transition-state theory on r²SCAN+rVV10 gives isopropanol adsorbed on amorphous SiO2 surface with an OH density of 4.1 nm⁻² (1.45 nm² periodic slab, gas held at 10 Pa) (remark: not checked against measurements; one patch of a glass that a learned potential made; the slab has a lower form) a log10(equilibrium coverage) of the molecularly adsorbed species at 250 °C, as a fraction of sites and with reactions neglected of -3.3. transition-state theory on rev-vdW-DF2//r²SCAN+rVV10 gives tricarbonyl(trimethylenemethane)ruthenium adsorbed on a full inhibitor layer of benzenethiol (bound by PhSH + NH2* → C6H5S* + NH3; 3.4 per nm²) on amorphous Si3N4 with 4.3 NH2 and 4.3 NH per 100 Å² of surface (1.16 nm² periodic slab, gas held at 10 Pa) (remark: not checked against measurements; one patch of a glass that a learned potential made; the slab has a lower form; with estimated vibrations) a log10(equilibrium coverage) of the molecularly adsorbed species at 250 °C, as a fraction of sites and with reactions neglected of -10.4. transition-state theory on rev-vdW-DF2//r²SCAN+rVV10 predicts that 1-hexyne adsorbed on clean TiN(100) surface (1.16 nm² periodic slab, gas held at 10 Pa) (remark: not checked against measurements) has a log10(equilibrium coverage) of the molecularly adsorbed species at 250 °C, as a fraction of sites and with reactions neglected of -7.3. transition-state theory on rev-vdW-DF2//r²SCAN+rVV10 predicts that aniline adsorbed on bare (110) face of tungsten (1.13 nm² periodic slab, gas held at 10 Pa) (remark: this method missed its lab check on desorption) has a log10(equilibrium coverage) of the molecularly adsorbed species at 250 °C, as a fraction of sites and with reactions neglected of 0.0. transition-state theory on optB88-vdW//r²SCAN+rVV10 predicts that TiI4 adsorbed on bare (0001) face of ruthenium (1.01 nm² periodic slab, gas held at 10 Pa) (remark: not checked against measurements) has a log10(equilibrium coverage) of the molecularly adsorbed species at 250 °C, as a fraction of sites and with reactions neglected of 0.0. transition-state theory on rev-vdW-DF2//r²SCAN+rVV10 predicts that methoxo(methyl)bis(methylcyclopentadienyl)hafnium adsorbed on clean, unfunctionalized surface of amorphous Al2O3 (1.11 nm² periodic slab, gas held at 10 Pa) (remark: this method missed its lab check on desorption; one patch of a glass that a learned potential made; the adsorbed molecule has a nearly broken bond) has a log10(equilibrium coverage) of the molecularly adsorbed species at 250 °C, as a fraction of sites and with reactions neglected of 0.0.